1. ordered Mg0.5Zn0.5Hf2 in P4/mmm, (110) surface plane, film thickness 8.9 Å: vdW-DF-cx electronic density of states near the Fermi level (within about 0.2 eV) 1.057 states/eV per atom
2. TlInSe in C2/m, (100) surface, 10.8 Å film: PBEsol electronic density of states near the Fermi level (within about 0.2 eV) 0.145 states/eV per atom
3. Ti6CSb2 in Fm-3m, (111) surface, 9.6 Å film: HSE06 electronic density of states near the Fermi level (within about 0.2 eV) 0.749 states/eV per atom
4. LaMnFeSi2 in I-4m2: HSEsol electronic density of states near the Fermi level (within about 0.2 eV) 0.341 states/eV per atom, spin polarisation near the Fermi level -33.25 %, maximum atom-resolved spin moment 3.927 Bohr magnetons
5. Ta2Mo3 in P4/mmm, (110) surface plane, film thickness 6.7 Å: PBEsol electronic density of states near the Fermi level (within about 0.2 eV) 1.065 states/eV per atom
6. Au4InSn2 in Pbam, (010) surface plane, film thickness 10.4 Å: r²SCAN electronic density of states near the Fermi level (within about 0.2 eV) 0.326 states/eV per atom
7. Pt3Ge2Si2 in C2/m: HLE17 electronic density of states near the Fermi level (within about 0.2 eV) 0.305 states/eV per atom
8. titanium monotelluride in P4/nmm, isolated sheet, layer count 2: LDA electronic density of states near the Fermi level (within about 0.2 eV) 0.901 states/eV per atom
9. Ir2Co2NiAl5 in P2/m: HISS electronic density of states near the Fermi level (within about 0.2 eV) 0.175 states/eV per atom
10. Y2Co2Zn in Immm: HISS electronic density of states near the Fermi level (within about 0.2 eV) 0.365 states/eV per atom
11. SrMgPdSi2 in I-4m2, (100) surface plane, film thickness 8.5 Å: PBEsol (remark: doubtful) electronic density of states near the Fermi level (within about 0.2 eV) 0.452 states/eV per atom
12. RhCo in I41/amd, (110) surface, 5.1 Å film: r²SCAN electronic density of states near the Fermi level (within about 0.2 eV) 0.756 states/eV per atom, maximum atom-resolved spin moment 2.248 Bohr magnetons
13. HfPdNiAl in P-6m2, (11-20) surface plane, film thickness 8.3 Å: LDA electronic density of states near the Fermi level (within about 0.2 eV) 0.648 states/eV per atom
14. ordered MgIn0.8Al0.2 in P4/mmm, (110) surface plane, film thickness 8.9 Å: r²SCAN electronic density of states near the Fermi level (within about 0.2 eV) 0.395 states/eV per atom
15. Mg3RhPt2In3 in P-62m: r²SCAN electronic density of states near the Fermi level (within about 0.2 eV) 0.463 states/eV per atom
16. ordered In0.5Ga0.5As in R-3m, (11-20) surface plane, film thickness 9.6 Å: r²SCAN electronic density of states near the Fermi level (within about 0.2 eV) 0.170 states/eV per atom
17. ZrIrP in Pnma, (100) surface, 16.2 Å film: HSE06 electronic density of states near the Fermi level (within about 0.2 eV) 0.139 states/eV per atom
18. Au9Sn in C2/m: HSE06 electronic density of states near the Fermi level (within about 0.2 eV) 0.244 states/eV per atom
19. Sr2Pd2Ga in Immm: LDA electronic density of states near the Fermi level (within about 0.2 eV) 0.530 states/eV per atom
20. ZrTiPd in P4/mmm, (101) surface plane, film thickness 12.2 Å: MVS electronic density of states near the Fermi level (within about 0.2 eV) 0.902 states/eV per atom
21. AuInSb in P3m1, (11-20) surface plane, film thickness 12.2 Å: HSEsol electronic density of states near the Fermi level (within about 0.2 eV) 0.384 states/eV per atom
22. ordered Hf1.5Zr0.5Rh in P4/mmm, (110) surface plane, film thickness 6.9 Å: r2SCAN+D3(BJ)+SOC electronic density of states near the Fermi level (within about 0.2 eV) 0.792 states/eV per atom
23. CaLa4Au5 in P4/mmm, (101) surface plane, film thickness 10.8 Å: LDA electronic density of states near the Fermi level (within about 0.2 eV) 0.935 states/eV per atom
24. CaScTiPt2 in I-4m2, (100) surface, 6.6 Å film: r2SCAN+SOC electronic density of states near the Fermi level (within about 0.2 eV) 0.929 states/eV per atom
25. HfAuAl in P-6m2: LDA+SOC electronic density of states near the Fermi level (within about 0.2 eV) 0.535 states/eV per atom, average Fermi velocity 4.616 10⁵ m/s
26. Hf2ZrS4Te2 in C2/m, isolated sheet, layer count 2: rVV10 electronic density of states near the Fermi level (within about 0.2 eV) 0.154 states/eV per atom
27. BaNi2Ge in R-3m, (11-20) surface plane, film thickness 8.2 Å: TASK (remark: doubtful) electronic density of states near the Fermi level (within about 0.2 eV) 0.748 states/eV per atom
28. ZrWMoN2 in Cc: r2SCAN+SOC electronic density of states near the Fermi level (within about 0.2 eV) 0.389 states/eV per atom
29. MgRu2Sn2 in P4/mbm, (100) surface, 3.7 Å film: PBEsol (remark: doubtful) electronic density of states near the Fermi level (within about 0.2 eV) 0.855 states/eV per atom
30. TiNbMo2 in Fm-3m, (110) surface plane, film thickness 6.7 Å: PBEsol electronic density of states near the Fermi level (within about 0.2 eV) 1.159 states/eV per atom
31. zirconium ditelluride in C2/m, (110) surface plane, film thickness 10.7 Å: HISS (remark: doubtful) electronic density of states near the Fermi level (within about 0.2 eV) 0.249 states/eV per atom
32. HfTi2Se, (110) film, about 10 Å thick (on the ordered crystal's own axes): rev-vdW-DF2 electronic density of states near the Fermi level (within about 0.2 eV) 0.832 states/eV per atom